DFT results

Calculations on Cu8Si (I4/mmm, no. 139) with DFT-PBEsol yield a volume of 11 Å³/atom.
With hybrid DFT (HSE06), we obtain for Zn replacing Al (Zn_Al) in CoGa4Al (I4/mcm, no. 140) (1-in-4 replacement) a density of states within about 0.4 eV of the Fermi level of 0.334 states/eV per atom.